DFT results

## α-Al2O3, defect pair of a C-on-Al substitution and a Hf-on-Al substitution (C_Al–Hf_Al), charge +1, spin 1/2, about C3 symmetry, nucleus: Al with 6 O at 1.77 to 2.21 Å, 3.0 Å from the atom with the most spin, mean of 3 alike
DD-PBE0 on HSE06 geometries results
remark: this charge is never the stable one; the sign means little, as η is near 1
quadrupole coupling constant CQ(²⁷Al): -7.22 MHz

## wurtzite AlN (P63mc, #186), defect pair of a Ga-on-Al substitution and a S-on-N substitution (Ga_Al–S_N), charge 0, spin 1/2, about Cs symmetry, nucleus: Al with 4 N at 1.86 to 1.91 Å, 3.31 Å from the atom with the most spin
PBEsol on HSE06 geometries results
quadrupole coupling constant CQ(²⁷Al): -2.69 MHz
spin density integrated over the atom's Voronoi cell: 0.013 electrons